Calculated properties

Crystal  Symmetry  Functional  Result
spinel Y₂ZnSe₄  -  GW (G₀W₀@r2SCAN)  computed E_gap 1.60 eV
Ni₇InSb₂  I4/mmm  r²SCAN  number of 5s electrons per antimony atom in filled states 1.6; normalized first moment of the occupied Sb 5s projected density of states about E_F -10.40 eV; number of 5p electrons per antimony atom in filled states 3.6; normalized first moment of the occupied Sb 5p projected density of states about E_F -4.25 eV
Sm₃GaC  Pm3̄m  r²SCAN  stiffness matrix element C11 158 GPa; stiffness matrix element C12 31.3 GPa; stiffness matrix element C44 51.9 GPa
LaSc₂Mg  Immm  r²SCAN  stiffness matrix element C11 71.1 GPa; stiffness matrix element C12 28.0 GPa; stiffness matrix element C13 31.4 GPa; stiffness matrix element C22 105 GPa; stiffness matrix element C23 -2.9 GPa; stiffness matrix element C33 76.6 GPa
Zr₃FeZn₂  P4/mmm  r²SCAN  minimum zirconium–iron bond distance d_min 2.79 Å; minimum zirconium–zinc bond distance d_min 2.88 Å
CaMn₅Br₁₂  C2/m  r2SCAN+U+rVV10  distance to the convex hull 7 meV atom⁻¹; mass per unit volume 4.23 g/cm³
CaPtGa₃  I4mm  r²SCAN  formation energy per atom -0.72 eV/atom
SrAgPuS3  Cmcm  r2SCAN shifted to the HSE06 gap  zero-frequency electronic refractive index 2.40; optical permittivity ε_opt 5.74; real refractive index (589 nm) 2.59; Δn(λ → ∞) 0.157; birefringence (λ = 589 nm) 0.289; photon energy at which the direct absorption coefficient reaches 1 μm⁻¹ 2.25 eV